With DFT-r2SCAN, we obtain for tetragonal Ti2MnRh2CuAl2 (space group P-4m2, no. 115) a net magnetic moment μ of 0.0 μB/atom.

Calculations on cubic Cs2OsBr6 (space group Fm-3m, no. 225) with r2SCAN+rVV10 yield a net magnetic moment μ of 0.2 μB/atom.

With DFT-r2SCAN, we obtain for tetragonal ZrTiIn2 (space group P4/mmm, no. 123) a net magnetic moment μ of 0.0 μB/atom.

Calculations on Ce8CoGa3 (space group P63mc) with DFT-r2SCAN yield a net magnetic moment μ of 0.6 μB/atom.

With r2SCAN+U, we obtain for trigonal LaCrUO6 (space group P-31c, no. 163) a net magnetic moment μ of 0.0 μB/atom.

With DFT-r2SCAN, we obtain for rhombohedral Y6VO12 (space group R-3, no. 148) a net magnetic moment μ of 0.1 μB/atom.

With DFT-r2SCAN, we obtain for EuSnTeO6 (space group P312) a net magnetic moment μ of 0.0 μB/atom.

With DFT-r2SCAN, we obtain for Cr2Ir3Zn (space group P4/mmm) a net magnetic moment μ of 0.0 μB/atom.